Task: estimate the r2SCAN+rVV10 result for a (001)-oriented Sn4Ag3Se8 surface (C2/m).
Answer: surface energy 0.5 J/m²